With DD-RSH-CAM, we obtain for Sn on C's site in 3C-SiC in F-43m a distance from the Sn atom to its nearest neighbour, Si (charge 0) of 2.30 Å and a displacement of the Sn atom from the lattice site (charge 0) of 0.00 Å.